DFT results

We ran r2SCAN+rVV10 on Mg-doped, O-deficient tetragonal Hf0.5Zr0.5O2 (P42/nmc) with Mg on 3.12% of cation sites and compensating vacancies on 1.56% of O sites (clamped to the polar phase's (111) plane at +2% biaxial strain, in its own lowest orientation, one quasi-random Zr16Hf15MgO63 cell) (remark: not checked against measurements; the tetragonal cell is distorted, and is tetragonal only on average) and found that its shortest lattice parameter of the pseudocubic cell is 5.078 Å, its second-longest pseudocubic lattice parameter is 5.112 Å and its pseudocubic long-axis length is 5.210 Å.
When gaseous HfCl is calculated with ωB97M-V//PBE0-D3(BJ) (remark: spin-orbit coupling is treated only roughly), the ground-state spin multiplicity, M = 2S + 1 is 2.
When a (0001)-cut slab of B4 (wurtzite, P63mc) GaN with 10 cationic layers and vacuum on both sides (bare) is calculated with r2SCAN+rVV10 (remark: not checked against measurements; the relaxation didn't fully converge), the interplanar spacing of cation planes 1 and 2, indexed from the surface the polarization points toward is 2.639 Å, the interplanar spacing of cation planes 2 and 3, indexed from the surface the polarization points toward is 2.592 Å, the interplanar spacing of cation planes 3 and 4, indexed from the surface the polarization points toward is 2.589 Å, the interplanar spacing of cation planes 4 and 5, indexed from the surface the polarization points toward is 2.587 Å, the interplanar spacing of cation planes 5 and 6, indexed from the surface the polarization points toward is 2.586 Å and the interplanar spacing of cation planes 6 and 7, indexed from the surface the polarization points toward is 2.584 Å.
We ran r2SCAN+rVV10 on InCl3 at the mono-H-terminated Si(111) surface, one H per topmost Si (coverage 0.87 per nm², intact) and found that its Bader net charge on the adsorbed molecule or its fragments is -0.10 e and its vacuum level shift upon adsorption is 0.75 eV.
We ran PBEsol (partly with r2SCAN force constants) + T-matrix and Boltzmann transport on the C_B defect in c-boron nitride (charge -1, C relaxed off the site, no free-carrier scattering, 1e20 defects/cm³) (remark: the same calculation in r2SCAN missed its lab check on dopants that give free carriers) and found that its phonon thermal conductivity at 300 K with the defect's mass mismatch but unchanged force constants is 866 W/mK.
When Ru in place of one Mo atom 2.4 Å below the Si-terminated Mo3Si(110) surface is calculated with rev-vdW-DF2, the Δz of Ru from the topmost clean-surface atoms (positive outward) is -2.42 Å, the Ru displacement from the ideal lattice site is 0.05 Å, the nearest-neighbor Ru–Si distance is 2.47 Å, the nearest-neighbor Ru–Mo distance is 2.51 Å, the net Bader charge of Ru is -0.62 e and the maximum relaxation distance of any host atom is 0.12 Å.
When BuSH adsorbed on bare monoclinic WO3(001) (coverage 0.92 per nm², intact) is calculated with rev-vdW-DF2//r2SCAN+rVV10 (remark: not checked against measurements), the E_ads (negative for stable adsorption) is -1.07 eV.
We ran HSE06 on the O-site Cl dopant in a-InGaZnO4 (Fermi level at the conduction band minimum, against ½Cl2 and ½O2) (remark: a learned potential made the glass; not checked against measurements) and found that its formation energy spread (1σ) over sites at charge +1 is 0.60 eV.
When tin-doped 4H-SiC (P6_3mc) containing 1.3×10²¹ cm⁻³ of substitutional Sn_Si (2.78% of that sublattice) (periodic array of neutral dopants, site beside 4 C (hexagonal), at the undoped r2SCAN lattice, site symmetry 3m, no spin-orbit coupling) is calculated with r2SCAN (remark: the same calculation in HSE06 missed its lab check; another form is close in energy, and other methods may prefer it), the calculated doping-induced change in the separation of the host-like conduction and valence band edges is -0.013 eV.
When WF6 adsorbed on hydroxylated hexagonal La2O3(0001), with 10.0 OH per nm² (coverage 0.83 per nm², intact) is calculated with ωB97M-V//r2SCAN+rVV10 (remark: not checked against measurements; partly dissociated, with a bond stretched by over 18%; one of several forms of this termination; the surface is metastable, as it has a lower form; a bond of the surface opens), the E_ads (negative for stable adsorption) is -3.73 eV.
We ran r2SCAN+rVV10 on the reaction SiMe3(NMe2) → C5H14NSi* + H* (by C-H scission; SiMe3(NMe2) = (dimethylamino)trimethylsilane) on bare WC(0001), ending in W (0.88 nm² cell) (remark: this method missed its lab check on barriers) and found that its energy of the transition state with respect to the separated reactants is -0.98 eV.
When the SiF4 + Al(CH3)2Cl → SiClF3 + Al(CH3)2F ligand-exchange transition state in the gas phase (singlet path, step 2 of 2) is calculated with ωB97X-D3(BJ), the abs(ν_imag) is 82 cm^-1 and the q_Hirshfeld (first reactant fragment) is -0.20 e.